Computed values

compound; symmetry; functional; electron density of states mass [m_e]; effective density of conduction states at 300 K [per cm³]; distance to the next conduction band of its spin [eV]; distance to the conduction bottom of the other spin [eV]; hole mass [m_e]; hole density of states mass [m_e]
K2EuWO4(PO4); No. 73; r2SCAN; 19; 2e+21; 0.00; 3.81; 12; 8.1